According to MACE-MPA-0+D3(BJ) (machine-learned potential), ordered IrSbTe0.5S0.5 (P21, No. 4) has a polycrystalline shear modulus in the Voigt-Reuss-Hill approximation of 79.21 GPa, a VRH-averaged elastic modulus E of 202.6 GPa, a highest zone-center phonon frequency of the computed cell of 303.9 1/cm, an enthalpy of mixing ΔH_mix from the P213 end members IrSbTe and IrSbS of 54.12 meV atom⁻¹, a ν_VRH of 0.279 and a polycrystalline longitudinal sound velocity of 4.899 km s⁻¹.

At the DFT (PBEsol) level, F12Pb3Sn (P4/mmm, No. 123) shows a CBM effective mass of 0.41 m₀.

According to DFT (PBEsol), the (100) surface of Zr3FeCu (C2/m) (11.8 Å film) has a workfunction of 3.0 eV.

At the hybrid DFT (HSE06) level, the point defect Bi_Te in ordered Mg0.5Cd0.5Se0.75Te0.25 (R3m, No. 160) (sublattice concentration 1/4) shows a theoretical HOMO-LUMO gap of 0.000 eV.

According to hybrid DFT (HSE06), the (100) surface of LaZn4 (Cmcm) (6.2 Å film) (remark: doubtful) has a N(E) within ~0.2 eV of EF of 0.558 states/eV per atom.

According to optB86b-vdW, the neutral point defect v_Zn in AuCaGeZn2 (I4mm, No. 107) (periodic cell with 25 atoms) has a N(E) within ~0.4 eV of EF of 0.391 states/eV per atom.

According to r2SCAN+rVV10, the (100) surface of NbCoP (Pnma) (9.1 Å film) has a workfunction of 4.8 eV.

According to PBEsol+DMFT, Fe2MnNi (I4/mmm, No. 139) has a theoretical VBM–CBM gap of 0.0 eV.

According to PET-MAD-S 1.6 (machine-learned potential), NbPd (P4/mmm, No. 123) has a K0 of 188 GPa.

At the DFT (PBEsol) level, Co substituting for Pt in Ir2Pt (Cmcm) (1 in 12) shows a N(E) within ~0.4 eV of EF of 1.154 states/eV per atom, a spin polarisation of the electronic states near the Fermi level of 0.67 % and a largest atomic spin magnetic moment of 1.451 μ_B.

At the hybrid DFT (HSE06) level, ordered Cd0.25Zn0.25Hg0.5Se0.75Te0.25 (Cm, No. 8) shows a volume per atom of 29 Å3/atom.

At the DFT (r2SCAN) level, the point defect Ru_Ni (next to 3 Ge, 3 Ni, 1 Pt and 3 Si) in Ge3Ni5Pt3Si5 (Cm, No. 8) (sublattice concentration 1/10) shows a substitution energy of -0.4 eV.